vdW-DF-cx predicts that the (10-10) surface of Ga5AlN3As3 (P31m) (5.3 Å film) has a computed Eg (direct) of 1.105 eV.
HSE06+D3 predicts that a sheet of Sn₂TiS₆ (R3̄) (1L) has a computed Eg (direct) of 1.608 eV.
sX-LDA predicts that the (001) facet of RhAsS (P2₁3) (11.5 Å thin film) has a computed Eg (direct) of 0.697 eV.
LDA predicts that the (100) facet of AgYS₂ (P2/m) (13.0 Å thin film) has a computed Eg (direct) of 1.902 eV.